First-principles data

r²SCAN+rVV10 gives polar orthorhombic (Pca21) Hf0.5Zr0.5O2 with Mn on 9.38% of the cation sites and compensating vacancies on 4.69% of the O sites (stress-free, one quasi-random Zr15Hf14Mn3O61 cell) an effective coordination number of Mn of 5.2, a mean bond length of Mn of 2.155 Å, an effective coordination number of Hf of 6.4, a mean bond length of Hf of 2.116 Å, an effective coordination number of Zr of 6.6 and a mean bond length of Zr of 2.140 Å.